Calculated properties

Calculations on F on O's site in amorphous InGaZnO4 of low density (4.75 g/cm³) (at an O site originally bonded to Ga at 1.82 Å, In at 2.06 Å, In at 2.11 Å) with DD-PBE0 (remark: a learned potential made the glass; not checked against measurements; one site in one model; the ion has left its site, so it's more like an interstitial near a neutral vacancy) yield a transition level below conduction band (+1/-1) of -0.01 eV.